Calculated properties

Task: estimate the r2SCAN result for cubic Lu3Au3Sb4 in I-43d, #220.
Answer: crystal density 11.34 g/cc, energy relative to competing phases -11 meV per atom and E_coh 4.13 eV/atom

Q: What does r2SCAN give for monoclinic CsRbCd2Al2Te6 in C2/c, #15?
A: The crystal density is 4.59 g/cc, the energy relative to competing phases is 8 meV per atom and the E_coh is 2.88 eV/atom.

Q: What does r²SCAN+rVV10 give for monoclinic Zn(IO3)2 in P2_1/c, #14?
A: The crystal density is 5.39 g/cc, the energy relative to competing phases is 31 meV per atom and the E_coh is 3.06 eV/atom.
As measured, Zn(IO3)2 (phase not stated) has a density of 5.063 g/cm³ (278 K).

Q: What does r2SCAN give for monoclinic Ti2Sn8O5 in P2_1, #4?
A: The crystal density is 5.28 g/cc, the energy relative to competing phases is 90 meV per atom, the E_coh is 4.74 eV/atom and the DOS(EF) is 0.00 per eV per atom.

Q: What does r2SCAN give for cubic Li2YScC2 in F-43m, #216?
A: The crystal density is 3.42 g/cc and the E_coh is 4.71 eV/atom.

Task: estimate the r²SCAN+rVV10 result for cubic IrCdBi in F-43m, #216.
Answer: crystal density 12.68 g/cc, energy relative to competing phases 154 meV per atom, E_coh 3.74 eV/atom and DOS(EF) 0.53 per eV per atom

Task: estimate the r2SCAN result for tetragonal TaVIr2Si2 in P-4m2, #115.
Answer: crystal density 11.33 g/cc, energy relative to competing phases 69 meV per atom and E_coh 6.81 eV/atom

Task: estimate the r2SCAN result for orthorhombic Cs2Cu7Nb3Te12 in Imm2, #44.
Answer: crystal density 5.59 g/cc, energy relative to competing phases 0 meV per atom and E_coh 3.66 eV/atom

Task: estimate the r²SCAN+U result for monoclinic Bi2FeInO6 in Pc, #7.
Answer: crystal density 8.53 g/cc and energy relative to competing phases 41 meV per atom

Q: What does r2SCAN give for rhombohedral Ba7Bi8O24 in R32, #155?
A: The crystal density is 7.77 g/cc, the energy relative to competing phases is 8 meV per atom, the E_coh is 4.45 eV/atom and the DOS(EF) is 0.11 per eV per atom.

Q: What does r²SCAN+rVV10 give for K2BaHgSb2 in Pmc21?
A: The crystal density is 5.21 g/cc, the energy relative to competing phases is -1 meV per atom and the E_coh is 2.49 eV/atom.

Task: estimate the r2SCAN result for hexagonal OsBe in P-6m2, #187.
Answer: crystal density 14.33 g/cc, energy relative to competing phases 296 meV per atom, E_coh 5.93 eV/atom and DOS(EF) 0.59 per eV per atom

Q: What does r2SCAN give for trigonal KLuMg6Se2S6 in P-3m1, #164?
A: The crystal density is 3.08 g/cc and the E_coh is 4.09 eV/atom.

Task: estimate the r²SCAN+U result for monoclinic NaFePtO4 in P2/m, #10.
Answer: crystal density 6.40 g/cc and energy relative to competing phases 0 meV per atom

Q: What does r²SCAN+U give for trigonal Tl4Cu6O5 in P31c, #159?
A: The crystal density is 8.28 g/cc and the energy relative to competing phases is 44 meV per atom.

Task: estimate the r²SCAN+U result for monoclinic ErBiV2W2O12 in P2_1, #4.
Answer: crystal density 8.09 g/cc and energy relative to competing phases 9 meV per atom

Task: estimate the r2SCAN result for CrCl2 in Pnnm.
Answer: crystal density 2.93 g/cc, energy relative to competing phases -44 meV per atom and E_coh 3.43 eV/atom
In experiments on it, the density is 2878 kg/m³ (298 K) and the cohesive energy is 3.58 eV per atom (heats of formation).

Task: estimate the r2SCAN result for Zr5TiN6 in P-3m1.
Answer: crystal density 6.99 g/cc, energy relative to competing phases 39 meV per atom, E_coh 7.06 eV/atom and DOS(EF) 0.34 per eV per atom

Task: estimate the r2SCAN result for CaZr3N4 in Pm-3m.
Answer: crystal density 6.19 g/cc, energy relative to competing phases 63 meV per atom, E_coh 6.59 eV/atom and DOS(EF) 0.20 per eV per atom

Q: What does r²SCAN+rVV10 give for PaOs3B in P-6m2?
A: The crystal density is 18.02 g/cc, the energy relative to competing phases is 285 meV per atom, the E_coh is 7.92 eV/atom and the DOS(EF) is 0.94 per eV per atom.

Task: estimate the r2SCAN result for cubic Be3CrN4 in P-43m, #215.
Answer: crystal density 3.44 g/cc, energy relative to competing phases 141 meV per atom and E_coh 5.09 eV/atom

Q: What does r²SCAN+D4 give for trigonal Y2ScC2 in P-3m1, #164?
A: The crystal density is 4.25 g/cc, the energy relative to competing phases is 69 meV per atom and the DOS(EF) is 0.30 per eV per atom.

Task: estimate the r2SCAN result for Re2B in P63/mmc.
Answer: crystal density 17.74 g/cc, energy relative to competing phases 48 meV per atom, E_coh 7.32 eV/atom and DOS(EF) 0.52 per eV per atom

Q: What does r²SCAN+U give for LiFe2CrV2O8 in P43212?
A: The crystal density is 4.62 g/cc and the energy relative to competing phases is -2 meV per atom.